{"compound": "FeMoAl", "space_group": "P-3m1", "method": "LAK", "remark": "not the ground state; doubtful: it includes the strain energy of another functional's geometry", "enthalpy of mixing ΔH_mix from the P-3m1 end members Fe2Al and Mo2Al [meV per atom]": 168.6}